Compound	Space group	Method	Formation energy [eV/atom]
ordered Ga₀.₂₅In₀.₇₅Sb₀.₁₂₅As₀.₈₇₅	Amm2, no. 38	PET-OMat-S+D3(BJ) (machine-learned potential)	-0.17